{"formula": "Ti2HfScN4", "sg": "No. 156", "xc": "DFT-r2SCAN", "lowest principal plasma energy [eV]": 4.40, "total solar absorptance of a smooth, flat surface [%]": 26, "−ε′/ε″ (633 nm)": 4.07, "reflectance at 633 nm [%]": 86, "difference in %R between polarizations (λ = 633 nm) [points]": 0, "intermediate-to-maximum principal plasma frequency ratio": 1}
{"formula": "PdSeS", "sg": "No. 198", "case": "wavelength: 633, thickness: 10", "xc": "DFT-r2SCAN", "lowest principal plasma energy [eV]": 3.44, "optical transmission window width above the lowest-energy plasmon [eV]": 0.00, "reflectance at 633 nm [%]": 30, "−ε′/ε″ (633 nm)": 0.00, "CIE L*": 69, "a* value": -7}
{"formula": "WRePt2", "sg": "P4/mmm", "case": "wavelength: 633, thickness: 10", "xc": "DFT-PBE", "lowest principal plasma energy [eV]": 5.47, "reflectance at 633 nm [%]": 61, "−ε′/ε″ (633 nm)": 0.02, "CIE L*": 82, "a* value": 0.00, "b* (yellowness/blueness)": -1}
{"formula": "DyCaS2", "sg": "No. 227", "xc": "DFT-r2SCAN", "lowest principal plasma energy [eV]": 4.52, "total solar absorptance of a smooth, flat surface [%]": 45, "visible light transmittance of a film 200 nm thick [%]": 7, "intermediate-to-maximum principal plasma frequency ratio": 1}
{"formula": "zirconium dodecaboride (ZrB12)", "sg": "No. 225", "case": "wavelength: 633, thickness: 10", "xc": "DFT-r2SCAN", "lowest principal plasma energy [eV]": 6.63, "optical transmission window width above the lowest-energy plasmon [eV]": 0.00, "reflectance at 633 nm [%]": 27, "−ε′/ε″ (633 nm)": 0.09, "CIE L*": 56, "a* value": 2}
{"formula": "RbAuC4", "sg": "R-3m", "xc": "r2SCAN+rVV10", "lowest principal plasma energy [eV]": 0.62, "total solar absorptance of a smooth, flat surface [%]": 65, "−ε′/ε″ (1064 nm)": 3.73, "reflectance at 1064 nm [%]": 62, "visible light transmittance of a film 10 nm thick [%]": 67, "difference in %R between polarizations (λ = 1064 nm) [points]": 79}
{"formula": "BaPtP", "sg": "P213", "case": "wavelength: 532, thickness: 10", "xc": "DFT-PBEsol", "lowest principal plasma energy [eV]": 1.75, "intermediate-to-maximum principal plasma frequency ratio": 1, "reflectance at 532 nm [%]": 42, "−ε′/ε″ (532 nm)": 0.00, "CIE L*": 72, "a* value": 0.00}
{"formula": "Zr2B2C", "sg": "No. 166", "case": "wavelength: 633, thickness: 10", "xc": "DFT-PBE", "lowest principal plasma energy [eV]": 3.81, "reflectance at 633 nm [%]": 51, "−ε′/ε″ (633 nm)": 0.00, "CIE L*": 75, "a* value": 1, "b* (yellowness/blueness)": 3}